We ran DFT-HSE06 on the Oᵢ–Oᵢ complex in quartz (O₂Si) (space group P3₂21) (charge 0, spin 1, about C1 symmetry, nucleus: O with 1 O at 1.20 Å, part of the defect, 1.2 Å from the atom with the most spin) and found that its ¹⁷O hyperfine coupling (A_xx + A_yy + A_zz)/3 is -33.5 MHz, its ¹⁷O axial hyperfine parameter b with A∥ = a + 2b is 43.9 MHz, its quadrupolar coupling constant χ of oxygen-17 is -8.78 MHz, its nuclear quadrupole coupling asymmetry η is 0.12, its ∫(ρ↑ − ρ↓) dV over the atom's Voronoi cell is 0.930 electrons and its local s-channel spin population (PAW-sphere projection) is 0.013 electrons. When a P_Al center in alpha-Al₂O₃ (charge -3, spin 1/2, about C1 symmetry, nucleus: O with 4 Al at 1.83 to 2.00 Å, 2.82 Å from the atom with the most spin) is calculated with PBEsol on HSE06 geometries (remark: this charge is never the stable one), the ¹⁷O hyperfine coupling (A_xx + A_yy + A_zz)/3 is -58.0 MHz, the ¹⁷O axial hyperfine parameter b with A∥ = a + 2b is -6.16 MHz, the quadrupolar coupling constant χ of oxygen-17 is 2.02 MHz and the ∫(ρ↑ − ρ↓) dV over the atom's Voronoi cell is 0.062 electrons.